Computed values

DFT-PBEsol predicts that AlBiO3 (C2/m) (+2% biaxial strain in the (001) plane, other dimensions held) (remark: without LO-TO splitting) has a top zone-centre optical mode of 620 cm-1.